{"formula": "clean Ru(0001)", "case": "reaction AlMe2(OiPr) → AlMe(OiPr)* + Me* (AlMe2(OiPr) = isopropoxodimethylaluminium) at a full inhibitor layer of butanethiol (bound by BuSH → C4H9S* + ½ H2; 5.7 per nm²), slab cell with a surface area of 1.57 nm²", "xc": "optB88-vdW//r²SCAN+rVV10", "remark": "not checked against measurements; the inhibitors move aside, over an unknown barrier", "final-state energy with products adsorbed, relative to reactants at infinite separation [eV]": 1.62}